DFT results

| Crystal | Symmetry | Method | Energy separation of the spin-split valence bands [meV] | Valence-band spin-splitting coefficient α [eV Å] | Conduction band spin-splitting energy [meV] | Spin-splitting strength α in the conduction band [eV Å] |
|---|---|---|---|---|---|---|
| Ce2N2Se | No. 164 | r²SCAN+SOC | 0.00 | 0.00 | 0.00 | 0.00 |